We ran r2SCAN+rVV10 on a surface F atom (bonded to 2 Hf; 1.4 Å below the adsorbate-free surface's top heavy atom) beside intact adsorbed Sn(NMe2)4 on fluorinated m-HfO2(-111) at a coverage of 18.3 F atoms nm⁻² (at a coverage of 0.76/nm²) (remark: the surface is metastable, as it has a lower form; a bond of the surface opens) and found that its length of the shortest fluorine–hafnium bond is 2.04 Å and its longest F–Hf bond is 2.15 Å.